Computed values

With CCSD(T)//PBE0-D3(BJ), we obtain for the gas-phase reaction SbBr3 + H2O → SbBr2(OH) + HBr (remark: not checked against measurements; the saddle lies below the separated products; the barrier from the reactants' complex may be much higher) a HTS − ΣH(separated reactants) at 298 K, one step of 51.0 kJ mol⁻¹.

With r²SCAN+rVV10, we obtain for the reaction Sr-O + H2O → Sr-OH + H-O of one molecule with one Sr-O bond in amorphous SrTiO3 (at one 2.76 Å bond picked for a low transition state, with the attacked Sr bonded to 7 O, and the leaving O to 2 Ti and 2 Sr at angles of 93°, 95° and 135° to the bond) (remark: a learned potential made the glass; other bonds change too; the attacked bond doesn't fully break) a ZPE correction to the barrier measured from the separated reactants (free gas and empty glass) of -0.02 eV and a ΔZPE of reaction (vs. free molecule + bare glass) of 0.08 eV.

With DD-PBE0 on HSE06 geometries, we obtain for the complex formed by a missing O atom and Al replacing Hf in monoclinic hafnium dioxide (charge +2, spin 1/2, on the O site with 3 Hf at a mean 2.08 Å, about C1 symmetry, nucleus: O with 3 Hf at 2.06 to 2.15 Å, 2.73 Å from the atom with the most spin) a Fermi contact hyperfine coupling a_iso of ¹⁷O of -6.52 MHz, an anisotropic part b of the ¹⁷O hyperfine interaction (A∥ = a_iso + 2b) of -4.17 MHz, a ¹⁷O NQCC of -0.85 MHz and an integrated spin magnetization in the atom's Voronoi volume of 0.022 electrons.

Calculations on a Si atom (bonded to O and 3 C) of intact adsorbed SiMe3(OH) on bare RuAl(110) (coverage 1.00 per nm²) with r²SCAN ΔSCF on r²SCAN+rVV10 geometries (remark: not checked against measurements) yield an initial-state part of the Si 2p3/2 shift (relative to Si bonded to O and 3 C in gaseous SiMe3(OH), after adding the adsorbate-free surface's work function) of 1.48 eV.